First-principles data

PBEsol run on RuNb₂Cr₂N₅ (space group No. 44) finished: density of states within about 0.2 eV of the Fermi level = 0.340 states/eV per atom, spin polarisation near the Fermi level = -8.58 %, largest spin moment on one atom = 2.111 μB
N12 run on VCuGa2 (space group P4/mmm) finished: density of states within about 0.2 eV of the Fermi level = 0.345 states/eV per atom, mean Fermi velocity = 4.243 10⁵ m/s, shear modulus (Hill average) = 78.23 GPa, Young's modulus (Hill average) = 199.0 GPa, elastic constant C11 = 233.4 GPa, elastic constant C12 = 96.19 GPa
PBEsol run on Mn₂Co₄Pd (space group No. 160) finished: density of states within about 0.2 eV of the Fermi level = 1.239 states/eV per atom, spin polarisation near the Fermi level = -32.21 %, largest spin moment on one atom = 1.705 μB
PBEsol run on La₄SbP₂Te (space group No. 10) finished: density of states within about 0.2 eV of the Fermi level = 0.331 states/eV per atom, shear modulus (Hill average) = 38.43 GPa, Young's modulus (Hill average) = 97.27 GPa, Poisson's ratio (Hill average) = 0.266, longitudinal speed of sound in a polycrystal = 4.458 km/s, transverse speed of sound in a polycrystal = 2.519 km/s
HSE12s run on Cr₂Pd₃Pt₅ (space group No. 6), opposite spins on successive (001) layers finished: density of states within about 0.2 eV of the Fermi level = 0.472 states/eV per atom, spin polarisation near the Fermi level = -30.44 %, largest spin moment on one atom = 3.676 μB
HSE06 run on VRu₇ (space group No. 225), same cell size and shape as VNi₇ (remark: doubtful) finished: density of states within about 0.2 eV of the Fermi level = 0.589 states/eV per atom
r2SCAN run on Sc4Si2N (space group I4/mmm) finished: density of states within about 0.2 eV of the Fermi level = 0.842 states/eV per atom
vdW-DF-C09 run on Ca₄Pd₂Au (space group No. 166) finished: density of states within about 0.2 eV of the Fermi level = 0.439 states/eV per atom